1. K$_3$NaCr$_2$O$_{10}$ (C2/m, #12), treated as non-magnetic: DFT-PBE ρ 2.59 g cm⁻³, cohesive energy (E$_{coh}$) 4.31 eV atom⁻¹
2. TiTcO$_4$ (Cmmm, #65): r²SCAN+U ρ 5.38 g cm⁻³
3. LiFePO4 (Cmcm): PBE+U ρ 3.56 g cm⁻³; vs measured: LiFePO4 (triphylite, Pnma): density 3.6 g/cm³
4. InVO3 (Cc): r²SCAN+U ρ 6.26 g cm⁻³, energy relative to competing phases 46 meV/atom
5. CsFeSeS (C2/m, #12): r²SCAN+rVV10 ρ 4.20 g cm⁻³, energy relative to competing phases -11 meV/atom, cohesive energy (E$_{coh}$) 3.92 eV atom⁻¹
6. Ti$_3$Co$_3$BeSi$_2$ (P$\bar{6}$2m, #189): DFT-PBE ρ 5.71 g cm⁻³, cohesive energy (E$_{coh}$) 5.50 eV atom⁻¹, D(E$_F$) 0.68 per eV per atom
7. CaBiO$_2$Br (I4mm, #107): DFT-r2SCAN ρ 6.06 g cm⁻³, energy relative to competing phases 11 meV/atom, cohesive energy (E$_{coh}$) 4.37 eV atom⁻¹
8. Sc$_2$Ga$_3$ (P4/m, #83): DFT-r2SCAN ρ 5.44 g cm⁻³, energy relative to competing phases 84 meV/atom, cohesive energy (E$_{coh}$) 3.89 eV atom⁻¹, D(E$_F$) 0.47 per eV per atom
9. cubic K$_2$OsBr$_6$: DFT-PBE ρ 4.25 g cm⁻³, energy relative to competing phases -30 meV/atom, cohesive energy (E$_{coh}$) 2.93 eV atom⁻¹, D(E$_F$) 0.74 per eV per atom
10. Na$_2$OsTaO$_6$ (C2/m, #12): r²SCAN+rVV10 ρ 7.51 g cm⁻³, cohesive energy (E$_{coh}$) 5.82 eV atom⁻¹, D(E$_F$) 0.059 per eV per atom
11. CaTh$_2$S$_4$ (I$\bar{4}$2d, #122): DFT-r2SCAN ρ 6.74 g cm⁻³, cohesive energy (E$_{coh}$) 5.84 eV atom⁻¹, D(E$_F$) 0.747 per eV per atom
12. TiVO3 (R3c): r²SCAN+U+rVV10 ρ 4.72 g cm⁻³, energy relative to competing phases 15 meV/atom
13. TaOF$_3$ (P$\bar{4}$, #81): r²SCAN+rVV10 ρ 6.47 g cm⁻³, energy relative to competing phases 51 meV/atom, cohesive energy (E$_{coh}$) 6.16 eV atom⁻¹
14. Cs4AgHgO4 (C2/m): DFT-r2SCAN ρ 5.38 g cm⁻³, energy relative to competing phases 47 meV/atom, cohesive energy (E$_{coh}$) 2.76 eV atom⁻¹
15. W$_2$NiIr$_4$Ga (P4/mmm, #123): DFT-r2SCAN ρ 18.69 g cm⁻³, cohesive energy (E$_{coh}$) 6.80 eV atom⁻¹, D(E$_F$) 0.49 per eV per atom
16. RbCuZnS$_2$ (Cm, #8), treated as non-magnetic: DFT-r2SCAN ρ 4.00 g cm⁻³, cohesive energy (E$_{coh}$) 3.26 eV atom⁻¹; vs measured: RbCuZnS2 (tetragonal): density 4.34 g/cm³ (calculated from X-ray cell)